Simulation summary

crystal; system; method; remark; result
OH-terminated amorphous SiO2 (4.1 OH nm⁻²); "reaction [C2H3O2]* + Mo(NtBu)2(NMe2)2 → NMe2* + [C2H3O2]Mo(NtBu)2(NMe2) (Mo(NtBu)2(NMe2)2 = bis(tert-butylimido)bis(dimethylamido)molybdenum) at a full inhibitor layer of acetic acid (bound by AcOH + OH* → C2H3O2* + H2O; 3.4 per nm²), less one molecule per cell,, 1.45 nm² surface unit cell"; HSE06-D3(BJ)//r²SCAN+rVV10; "not checked against measurements; one patch of a glass that a learned potential made; the separated products may be too high; the slab has a lower form"; reaction energy (from the separated reactants to the separated products) 0.05 eV
Ge,Ti-codoped polar orthorhombic Hf0.5Zr0.5O2 (Pca2₁) with 6.25% Ge and 6.25% Ti on the cation sites; fully relaxed, one Hf14Zr14Ge2Ti2O64 special quasirandom structure (SQS), single-domain, x_1 along the long axis and x_3 along P, with P referenced to fluorite; DFT (r2SCAN); not checked against measurements; "elastic constant C11 178 GPa; elastic constant C22 358 GPa; elastic constant C33 348 GPa; elastic constant C23 110 GPa; elastic constant C13 23 GPa; elastic constant C12 71 GPa"
bare Rh(111) surface; "B atom (in BCl2; bonded to 2 Cl, and to 2 Rh of the surface) of reacted BCl3 (split into BCl2 (on Rh) and Cl (on Rh)), at a coverage of 1.01/nm²"; r²SCAN ΔSCF on r²SCAN+rVV10 geometries; "not checked against measurements; other products may be lower"; "core-level B 1s binding-energy shift (relative to B bonded to 3 Cl in gaseous BCl3, after adding the adsorbate-free surface's work function) -4.97 eV; initial-state part of the B 1s shift (relative to B bonded to 3 Cl in gaseous BCl3, after adding the adsorbate-free surface's work function) -1.38 eV; final-state (screening) part of the B 1s shift (relative to B bonded to 3 Cl in gaseous BCl3, after adding the adsorbate-free surface's work function) -3.59 eV"
Si–O bond cleavage in SiH2(OSiH3)–OSiH3 (HSQ cluster model) by HF in aqueous solution; 3 additional explicit water molecules, 1 M etchant, associative mechanism; r²SCAN-D4/SMD//B3LYP-D4; this method missed its lab check; "Gibbs energy barrier at 25 °C (largest rise from the reactants or any minimum reached first) 42.1 kJ/mol; log10 of the Eyring rate per bond in s⁻¹ (25 °C, 1 mol/L of etchant) 5.4"
H2SO4-assisted hydrolysis of the Si–N bond in the silicon nitride cluster model Si(NH2)3-NHSiH3 in aqueous solution; explicit solvation by 3 extra waters, 1 molar etchant in preassociated form, associative channel; r²SCAN-D4/SMD//B3LYP-D4; this method missed its lab check; "Gibbs energy of the reactant complex relative to the separated reactants (25 °C) -38.6 kJ/mol; Gibbs energy of the first transition state relative to the separated reactants (Si-O forms, 25 °C) -29.7 kJ/mol; Gibbs energy of the first intermediate relative to the separated reactants (adduct, 25 °C) -65.5 kJ/mol; Gibbs energy of the second intermediate relative to the separated reactants (adduct, 25 °C) -97.1 kJ/mol; Gibbs energy of the third transition state relative to the separated reactants (H transfer, 25 °C) -94.7 kJ/mol; Gibbs energy of the third intermediate relative to the separated reactants (adduct, 25 °C) -108.4 kJ/mol"
amorphous WO3 with 4.1 OH per nm² (a model of tungsten's native oxide); reaction O-H* + HfCp(OMe)3 → O-Hf(C5H5)(OMe)2* + MeOH (HfCp(OMe)3 = (cyclopentadienyl)trimethoxohafnium), 1.46 nm² cell, gas at 10 Pa; transition-state theory on HSE06-D3(BJ)//r²SCAN+rVV10; "r2SCAN+rVV10 missed its lab check on sticking probabilities; an upper limit; no saddle was found; one patch of a glass that a learned potential made"; log10 of the reaction probability per collision (250 °C) 0.0
a-Si3N4 slab terminated by NH2 (4.3 nm⁻²) and NH (4.3 nm⁻²); "reaction [C4H7O2]* + Ru(tmm)(CO)3 → [C4H7O2]Ru(tmm)(CO)2* + CO (Ru(tmm)(CO)3 = tricarbonyl(trimethylenemethane)ruthenium) at a full inhibitor layer of butanoic acid (bound by nPrCOOH + NH2* → C4H7O2* + NH3; 4.3 per nm²), less one molecule per cell,, 10 Pa gas pressure, 1.16 nm² cell"; transition-state theory on ωB97M-V//r²SCAN+rVV10; "not checked against measurements; an unconfirmed saddle; its edge-sharing tetrahedra may be unusually reactive; one patch of a glass that a learned potential made; the slab has a lower form; with estimated vibrations"; "log10 of the net rate per site in s⁻¹, ignoring competing reactions (150 °C) -16.9; log10 of the net rate per site in s⁻¹, ignoring competing reactions (250 °C) -13.7; log10 of the net rate per site in s⁻¹, ignoring competing reactions (350 °C) -11.6"
L12 Al3Sc; substitutional Ti on the Al site; DFT (r2SCAN); not checked against measurements; "relaxation volume 6.0 Å³; local moment on the solute 1.3 μB; change in the total moment from the defect 2.1 μB; slope of the formation energy with tensile biaxial strain in the (001) plane (minimum over orientations) -75 meV/%; slope of the formation energy with tensile biaxial strain in the (001) plane (maximum over orientations) -19 meV/%; slope of the formation energy with tensile strain under uniaxial stress along [100] (minimum over orientations) -54 meV/%"